Calculated properties

HSE gives CuTaVO6 (P-1) (67% unlike-species pairs, P-1 ordering) (remark: not the ground state) a largest single-site spin moment (m_max) of 0.763 Bohr magnetons.

DFT-LDA gives HfTa2Pt2S10 (C2/m) (+1.5% (001) biaxial strain) a calculated bandgap of 0.00 eV.

GFN1-xTB (tight binding) gives ZrIr7 (Fm-3m) (+2% strain applied along the [110] axis) an E_strain of 4.939 meV per atom and a uniaxial stress σ (positive in tension) of 4.374 GPa.

HSE06+D3 gives In3GaSe3S (Cm) (-2% biaxial strain in the (100) plane) a calculated bandgap of 1.91 eV.

r²SCAN predicts that Zr2Mn3Al (R-3m) (at 5 GPa) has a D(E) averaged from about 0.2 eV below to about 0.2 eV above E_F of 0.797 states/eV per atom.

HSE gives Pd6NiBi (P4/mmm) a D(E) averaged from about 0.2 eV below to about 0.2 eV above E_F of 0.404 states/eV per atom, a spin polarisation in the vicinity of the Fermi level of -28.45 % and a largest single-site spin moment (m_max) of 1.536 Bohr magnetons.

r²SCAN predicts that Ni2CuAl4 (R-3m) has a lattice parameter along the a axis of 3.819 Å, a lattice parameter c of 24.64 Å, a calculated density of 4.624 g/cm^3 and an average distance from each atom to its closest neighbor of 2.406 Å.

GGA-PBEsol gives ordered LiIn0.5Al0.5STe0.5Se0.5 (P1) an electron effective mass m* of 0.30 m₀.